First-principles data

* Fe2NiIr3 (Cmmm, #65): DFT (r2SCAN) total magnetic moment per atom 0.00 Bohr magnetons per atom
* Pd5Pt2Ag2 (P-1, #2): DFT (r2SCAN) total magnetic moment per atom 0.19 Bohr magnetons per atom
* Na4Np3PuTe8 (R-3m, #166): r2SCAN+rVV10 total magnetic moment per atom 1.06 Bohr magnetons per atom
* MnGeO (Cm, #8): DFT (r2SCAN) total magnetic moment per atom 0.00 Bohr magnetons per atom
* UMoB4 (Pbam): DFT (r2SCAN) total magnetic moment per atom 0.00 Bohr magnetons per atom
* Fe2Cr3O12 (P-1, #2): r2SCAN+U total magnetic moment per atom 0.00 Bohr magnetons per atom
* TiCo4Sn (F-43m): DFT (r2SCAN) total magnetic moment per atom 1.00 Bohr magnetons per atom
* MnPt6Ag (P4/mmm): DFT (r2SCAN) total magnetic moment per atom 0.00 Bohr magnetons per atom